Calculated properties

Formula	Space group	Functional	Calculated excess of the least direct gap over the band gap in mBJ [eV]
ordered KGe0.5Si0.5	P23, no. 195	mBJ	0.00
InRb7Ge8Te12	R3, no. 146	mBJ	0.04
TiFe2Si	Fm-3m, no. 225	mBJ	0.05